compound, space group, functional, result
Sc2MnZn6, P-3m1, r²SCAN, average partial charge on scandium by Bader partitioning 1.52 e; average partial charge on manganese by Bader partitioning -0.03 e; average partial charge on zinc by Bader partitioning -0.50 e
Sc2MoPt9, "P4/mmm, tetragonal", r²SCAN, average partial charge on scandium by Bader partitioning 1.72 e; average partial charge on molybdenum by Bader partitioning 1.28 e; average partial charge on platinum by Bader partitioning -0.53 e